Simulation summary

Ti2PdCu2 in P4/nmm, neutral Ti vacancy (10-fold site), 40-atom cell | r2SCAN+D3(BJ) | mean density of states in a window of roughly ±0.4 eV centred on EF: 0.551 states/eV per atom
TiGaF6 in R-3, cobalt incorporated on the titanium sublattice (Co_Ti), substituted fraction x = 1/4 | r2SCAN (remark: doubtful) | mean density of states in a window of roughly ±0.4 eV centred on EF: 0.161 states/eV per atom | spin polarization near the Fermi level: 68.53 %
La2YPt2 in P4/mbm | r2SCAN | mean density of states in a window of roughly ±0.4 eV centred on EF: 0.911 states/eV per atom
ScPt7 in Fm-3m, neutral scandium monovacancy (V_Sc), 32-site supercell | HISS | mean density of states in a window of roughly ±0.4 eV centred on EF: 0.742 states/eV per atom